When Co1 Cs2 S2 in Ibam is calculated with DFT (PBE), the volume is 32.2 Å³/atom.
We ran r2SCAN+rVV10 on I2 O2 Re1 in P4/mmm and found that its volume is 25.5 Å³/atom.
We ran r2SCAN+U+rVV10 on ordered W0.5Mo0.5Br2Cl in C2/m and found that its volume is 28.4 Å³/atom.
We ran DFT (r2SCAN) on Au1 Sn3 Sr1 in I4mm and found that its volume is 27.8 Å³/atom.